Computed values

Crystal; Symmetry; System; Functional; Remark; Result
the reaction Ta(N(CH3)2)(NH3)* → Ta(NH3)* + N(CH3)2* on N-terminated ε-TaN(10-11); -; -; optB88-vdW//rev-vdW-DF2; this method puts whole depositions too far uphill; reaction energy at infinite separation of the adsorbed species 0.09 eV
the second transition state in the aqueous cleavage of the Ge-O bond of GeCl(OH)2-OGeH3 (a cluster model of GeO2) by HCl; -; "3 further explicit waters, etchant at 1 mol/L, its parts already together, associative path; at this point: H transfer"; B3LYP-D4/C-PCM; -; "Ge(central)–O(leaving) bond length 1.889 Å; abs(ν_imag) 605 cm^-1"
hydroxylated α-cristobalite SiO₂(101) with 4.9 single silanols per nm²; -; "reaction O-SiH3* + H2O + H2O → O-SiH2(OH)* + H2 + H2O (co-reactant's ligand exchange; following O-H* + SiH3(NiPr2) → O-SiH3* + HNiPr2; the grafted Si is bonded to one O of the surface), A = 1.63 nm² per surface cell"; r2SCAN+rVV10; not checked against measurements; "coadsorption energy of the two molecules prior to reaction (negative when bound) -1.44 eV; reaction energy with both reactants and products at infinite separation -1.08 eV; reaction energy ΔE, separated reactants → separated products, at the most favorable site found -1.42 eV; reaction energy excluding product desorption (separated reactants to adsorbed products) -1.81 eV; energy change on desorption of both gaseous reaction products 0.74 eV"
the gas-phase dissociative ionization e⁻ + SiHMe2Cl → SiHMe2 + Cl⁺ + 2 e⁻; -; -; PBE0-D3(BJ)//ωB97X-D3(BJ); not checked against measurements; thermodynamic threshold (T = 0 K) 17.81 eV
hydroxyl-covered monoclinic ZrO₂(1̄11) with a bridging OH density of 4.5 × 10¹⁴ cm⁻²; -; "C atom (in C6H17N2OZr; bonded to 2 H, N and C; one of 2 alike) of the adsorbed product of the step O-Zr(NEtMe)3* + H2O → O-Zr(NEtMe)2(OH)* + HNEtMe (earlier: Zr(NEtMe)4 binds at O-H and loses NEtMe as HNEtMe), surface coverage 0.75 nm⁻²"; r2SCAN+rVV10; the product may have lower forms; "carbon–hydrogen bond length 1.10 Å; carbon–nitrogen bond length 1.45 Å; d_C-C 1.52 Å; perpendicular height above the outermost heavy atom of the adsorbate-free substrate 4.2 Å"
amorphous multicomponent oxide with In, Ga and Zn cations in a mole ratio of 2:3:1; -; "Ga atom (bonded to 4 O; 3.71 Å from the defect) at an O vacancy holding one H (charge +1; as H on metal; the missing O was bonded to 1 In, 2 Ga and 1 Zn; nearest metals Ga at 2.0 Å, Ga at 2.2 Å, Zn at 2.2 Å, In at 2.6 Å and Ga at 2.9 Å)"; r2SCAN; "not checked against measurements; a learned potential made the glass; includes a lasting rearrangement of the glass; without the cell's charged background, about 0.2 eV higher per unit of positive charge; with the core hole its sign may differ"; "ΔEB(Ga 1s, initial state) with respect to the pristine-film Ga average -0.19 eV; initial-state Ga 1s core-level binding energy shift relative to the same atom in the defect-free structure -0.04 eV"
F-covered amorphous Al₂O₃ (7.2 F atoms/nm²); -; top Al atom (originally bonded to 2 O and 2 F) carrying 1 NMe2 (the surface has 1 F fewer), surface area of 1.11 nm² per cell; r2SCAN+rVV10; "one patch of a glass that a learned potential made; the surface is metastable, as it has a lower form"; "Al Bader charge 2.56 e; total Bader charge of the ligands -0.79 e; outward displacement Δz of the aluminum atom 0.03 Å; smallest bond length linking the aluminum atom to the surface 1.78 Å; remaining surface coordination of the Al atom, ligands excluded 3"
a single Pt adatom on Ti(0001); -; unreacted with the surface; RPBE; "the same calculation in r2SCAN+rVV10 missed its lab check; the slab's magnetism may be an artefact"; adatom binding energy Eb, free-atom reference (positive = bound) 6.57 eV
amorphous multicomponent oxide with In, Ga and Zn cations in a mole ratio of 1:2:1; -; "O atom (bonded to 3 Ga; 2.59 Å from the defect) at an O vacancy (charge 0; the missing O was bonded to 3 Ga; nearest metals Ga at 1.6 Å, Ga at 1.6 Å, Ga at 2.4 Å, Ga at 3.2 Å and Zn at 3.4 Å)"; r2SCAN; "not checked against measurements; a learned potential made the glass; with the core hole its sign may differ"; "ΔEB(O 1s, initial state) with respect to the pristine-film O average 0.44 eV; initial-state O 1s core-level binding energy shift relative to the same atom in the defect-free structure -0.19 eV"
GaN (gallium nitride); #186; O_N at the (112̄0) prismatic stacking fault, fault vector 1/2[11̄01], defect charge q = +1; r2SCAN; not checked against measurements; segregation energy at the site closest to the fault plane (negative = bound) -0.319 eV
adlayer of MeCp on Al/Sc-terminated Al3Sc(111); -; in-plane cell area 2.03 nm²; rev-vdW-DF2; "not checked against measurements; the surface itself rearranges"; "adsorbate formation energy averaged over the layer, 2.5 nm⁻², with chemical potentials set by CH₄(g) and H₂(g) 5.10 eV; adsorbate formation energy averaged over the layer, 3.0 nm⁻², with chemical potentials set by CH₄(g) and H₂(g) 5.24 eV; adsorbate formation energy averaged over the layer, 3.4 nm⁻², with chemical potentials set by CH₄(g) and H₂(g) 5.44 eV; adsorbate formation energy averaged over the layer, 3.9 nm⁻², with chemical potentials set by CH₄(g) and H₂(g) 5.80 eV"
Cl₂ adsorbed on 4H-SiC(0001) with monolayer H termination of the top Si atoms; -; not dissociated, surface concentration 1.02E14 cm-2; r2SCAN+rVV10; -; "deformation energy of the surface 0.00 eV; E_def(adsorbate) 0.01 eV; interaction energy between the deformed adsorbate and the deformed surface -0.18 eV; non-local dispersion part of the adsorption energy -0.11 eV; ΔE_ZPE on adsorption 0.01 eV; harmonic wavenumber of the highest-frequency adsorbate mode 499 cm^-1"